Calculated properties

Within TPSS, substitutional Ni on the Al site (NiAl) in α-aluminium trifluoride (1 of 8 replaced) is found to have a total spin magnetic moment of the cell of 1 μB and a maximum atom-resolved spin moment of 0.864 μB. a (110)-oriented HfTiC$_2$ surface (P4/mmm) (8.9-Å-thick slab) was studied in GGA-PBE, where its DOS within ~0.2 eV of E$_F$ equals 0.173 states/eV per atom. Within HSE06@PBE, a 2D sheet of lithium tetrachlorogallate (LiGaCl$_4$) (C2/m) (thickness of 3 layers) is found to have an electron affinity of 4.17 eV. Within r²SCAN, the (11-20) surface of In3P2As (P3m1) (8.3 Å film) is found to have a calculated minimum direct band gap of 1.456 eV.